First-principles data

Pt2Si (I4/mmm) / HISS (remark: without LO-TO splitting) / highest phonon wavenumber at q = 0 (without LO–TO splitting) 338 cm^-1
monoclinic BiSb3Te6 (#8) / rVV10 / cell volume per atom 35.4 Å3/atom
VCo3Zn2 (P4/mmm) / PBEsol+SOC / calculated band gap 0.00 eV
tetragonal In3Al2N5 (#119) / hybrid DFT (HSE06) / density ρ 5.879 g/cm3 / average nearest-neighbor distance ⟨d_NN⟩ 2.032 angstrom / lattice constant a 3.347 angstrom / length of lattice vector c 23.62 angstrom / average distance from the N site to its 4 nearest neighbors 2.054 angstrom
rhombohedral BaPt3 (#166) / DFT-PBEsol (remark: doubtful) / average v_F 5.606 10⁵ m/s
tetragonal InGe (#123) / DFT-PBEsol / min. optical phonon freq. at Γ (imag. as negative) 69.11 cm^-1
ZrTaSi (I4/mmm), +4.5% shear strain between [001] and [100] / HSE12 / D(E) averaged from about 0.2 eV below to about 0.2 eV above E_F 0.304 states/eV per atom / elastic strain energy 11.70 meV per atom / tangential stress 4.613 GPa
tetragonal Ca2PtGaN (#123) / vdW-DF-cx / cell volume per atom 18.9 Å3/atom